Benchmark for jeppeite (K2Ti6O13) (C2/m)

### Density
| source | value | notes |
|---|---|---|
| HSE | 3.59 g/cm³ | calculated |
| r2SCANh | 3.6 g/cm³ | calculated |
| r2SCAN+rVV10 | 3.61 g/cm³ | calculated |
| r²SCAN | 3.57 g/cm³ | calculated |
| HSEsol | 3.68 g/cm³ | calculated |
| experiment | 3.3 g/cm³ | single crystal, whiskers |

### Young's modulus
| source | value | notes |
|---|---|---|
| r2SCAN+rVV10 | 158 GPa | calculated |
| r²SCAN | 155 GPa | calculated |
| experiment | 280 GPa | single crystal, whisker, tensile |
| experiment | 274 GPa | single crystal, 298 K, whisker, along its axis |
| experiment | 274.4 GPa | single crystal, whisker, along whisker axis |

### Lattice thermal conductivity at 300 K
| source | value | notes |
|---|---|---|
| Boltzmann equation in the hybrid HSE06, by the Boltzmann equation in HSE06 | 4.01 W/(m K) | calculated |
| r²SCAN | 4.2 W/(m K) | calculated |
| experiment | 3.52 W/(m K) | thermal conductivity, ceramic, 300 K, 2.2% porosity |